{"compound": "AlPd₂", "space_group": "I4/mmm, tetragonal", "method": "r2SCAN+SOC", "DOS near E_F (about ±0.2 eV) [states/eV per atom]": 0.348, "mean magnitude of the group velocity on the Fermi surface [10⁵ m/s]": 7.409}
{"compound": "HfTeSe", "space_group": "C2/m, monoclinic", "system": "pressure: 4 GPa", "method": "rVV10", "DOS near E_F (about ±0.2 eV) [states/eV per atom]": 0.172}